Simulation summary

[a mean-field microkinetic model on rev-vdW-DF2 (worse than guessing on published processes)] plasma-free ALD of Ni metal on Ni(111) by successive pulses of Ni(CO)4, O2 and NH3, doses: 10 Pa for 2 s then 100 Pa for 10 s then 100 Pa for 10 s, with 5 s purges (remark: this model missed its lab check; may miss an oxide, with no Hubbard U; the model has no sink for the precursor's carbon, so any that stays limits growth; saturation is unsure, as dense layers rebuild the surface; unlimited, CVD-like growth from an endless supply of gas): net Ni GPC at 100 °C = 7.4 atoms/nm², net Ni GPC at 200 °C = 2200 atoms/nm²